Calculated properties

SOGGA11 predicts that HfZr3N4 in Pmmm has a lowest zone-center optical phonon frequency (negative if imaginary) of 129.3 cm-1.